formula & symmetry & case & functional & remark & WF [eV] \\
\hline
ordered Hf$_{0.5}$Ti$_{0.5}$Ag (110) surface & P4mm & slab thickness = 4.7 Å & HSE06 hybrid DFT & - & 4.00 \\
CoCu$_{5}$Sn$_{6}$ (11$\bar{2}$0) surface & R$\bar{3}$ & slab thickness = 10.6 Å & BEEF-vdW & - & 4.52 \\
Pd$_{4}$Au$_{3}$In$_{2}$ (001) surface & C2/m & slab thickness = 8.3 Å & HSE06 hybrid DFT & - & 4.70 \\
Ca2RuSi2 & C2/m & (010) surface, 8.5 Å film & HSE06 hybrid DFT & - & 3.28 \\
V5Al & Cmmm & (100) surface, 6.4 Å film & DFT (PBEsol) & - & 5.01 \\
Ni$_{2}$B (311) surface & Fm$\bar{3}$m & slab thickness = 8.7 Å & r2SCAN meta-GGA & - & 4.51 \\
LaRhSi (001) surface & P2$_{1}$3 & slab thickness = 12.7 Å & HSE12s+SOC & - & 3.22 \\
Y$_{3}$Ge$_{2}$Si$_{2}$ (001) surface & C2/m & slab thickness = 20.0 Å & r2SCAN meta-GGA & - & 2.94 \\
TaNi3 & R-3m & (0001) surface, 19.2 Å film & r²SCAN+rVV10 & - & 5.13 \\
ScAuAg & - & slab cut parallel to the (100) plane, around 9 angstroms thick, outermost silver swapped out for palladium & r2SCAN meta-GGA & - & 3.88 \\
IrB (100) surface & Cmcm & slab thickness = 4.0 Å & TASK & - & 4.81 \\
CaSb & P63/mmc & (10-10) surface, 12.3 Å film & DFT (PBEsol) & doubtful: the cells may differ in a second way, such as a distortion that only some of them made, so their differences needn't come from the stated change & 3.07 \\